Q: What does revTPSS give for KHf4Nb2N9 (C2/m)?
A: The formation energy is -1.3 eV atom⁻¹.

Task: estimate the r²SCAN result for Sc2Hf3Sb3 (Cmcm).
Answer: formation energy -0.6 eV atom⁻¹

Q: What does r²SCAN+rVV10 give for sodium hafnate (Na2HfO3) (C2/m)?
A: The formation energy is -2.9 eV atom⁻¹.

Task: estimate the r²SCAN result for WIr8Pb (I4/mmm).
Answer: formation energy -0.1 eV atom⁻¹

Q: What does r²SCAN give for zinc metagermanate (ZnGeO3) (R-3)?
A: The formation energy is -1.7 eV atom⁻¹.

Q: What does r²SCAN give for Cs3GdLu2O6 (P63/mcm)?
A: The formation energy is -2.8 eV atom⁻¹.

Q: What does r²SCAN give for Ag2BeSiO4 (Pca2_1)?
A: The formation energy is -1.9 eV atom⁻¹.

Q: What does revTPSS give for ScAu2Al (P6_3/mmc)?
A: The formation energy is -0.7 eV atom⁻¹.

Q: What does r²SCAN give for LaMn2Ni3 (Cmmm)?
A: The formation energy is -0.2 eV atom⁻¹.

Q: What does HSE06+D3 give for Pb2SeI2 (R-3m)?
A: The formation energy is -0.6 eV atom⁻¹.

Q: What does r²SCAN+rVV10 give for InSeS (P2_1/c)?
A: The formation energy is -0.5 eV atom⁻¹.

Q: What does r²SCAN give for Pt3InN (Pm-3m)?
A: The formation energy is 0.3 eV atom⁻¹.

Q: What does r²SCAN+rVV10 give for Th2Mg2C3 (I2_13)?
A: The formation energy is 0.0 eV atom⁻¹.

Q: What does r²SCAN give for Hf2Ni3PdAl2 (Pn-3m)?
A: The formation energy is -0.7 eV atom⁻¹.

Q: What does r²SCAN+rVV10 give for Cs2CdZn5O7 (Pmn2_1)?
A: The formation energy is -1.5 eV atom⁻¹.

Task: estimate the r²SCAN result for GeSi3H4 (Pm).
Answer: formation energy 0.1 eV atom⁻¹